Crystal & Space group & Functional & Remark & Result \\
\hline
ordered Sc$_{0.6}$In$_{0.4}$N & C2/m, no. 12 & r2SCAN & - & density ρ 6.07 g/cm^3; energy above the convex hull of competing phases 111 meV atom⁻¹; cohesive energy 5.32 eV/atom \\
Ga$_2$Mn$_3$ & I4/mmm, no. 139 & r2SCAN & - & ΔE$_f$ -0.18 eV/atom \\
Hg$_5$Pd$_3$Te & P$\bar{4}$m2, no. 115 & r2SCAN+rVV10 & - & volume 22.1 A^3/atom \\
Ag$_2$Y$_2$CaO$_5$ & Immm, no. 71 & PET-MAD, harmonic, on a structure that the potential relaxed and DFT didn't & - & lowest Γ-point optical phonon frequency from a machine-learned potential (negative if imaginary) 32 cm⁻¹; maximum phonon frequency at Γ from a machine-learned interatomic potential (no NAC) 604 cm⁻¹; lowest cell-doubling zone-boundary phonon frequency (MLIP, imaginary modes shown as negative) -22 cm⁻¹; largest imaginary phonon frequency from a machine-learning potential (given as negative, 0 if none) -22 cm⁻¹; maximum phonon frequency (machine-learning potential) 614 cm⁻¹ \\
AlBe$_{15}$Sb$_5$O$_{28}$ & R3m, no. 160 & r2SCAN & - & volume 9.4 A^3/atom \\
Al$_2$MgSiO$_6$ & Cmcm, no. 63 & r2SCAN & - & density ρ 3.60 g/cm^3; energy above the convex hull of competing phases 8 meV atom⁻¹; cohesive energy 6.24 eV/atom \\
OsTiBiO$_6$ & P1, no. 1 & HSE06 & - & calculated electronic band gap 2.10 eV \\
PbNaCs$_4$NS$_3$ & P$\bar{1}$, no. 2 & r2SCAN & the magnetic order is undecided & net magnetization 0.01 μ_B/atom \\
V$_2$OCl$_4$ & Pnna, no. 52 & r2SCAN+U+rVV10 & - & ΔE$_f$ -1.65 eV/atom \\
CuAlTe2 & I-42d & r2SCAN+rVV10 & - & K$_0$ 59 GPa \\
Sn$_3$S$_4$ & C2/m, no. 12 & HSE06 & - & calculated electronic band gap 0.74 eV \\
VMgBaF$_6$ & P312, no. 149 & r2SCAN+U & - & density ρ 3.86 g/cm^3; energy above the convex hull of competing phases 30 meV atom⁻¹ \\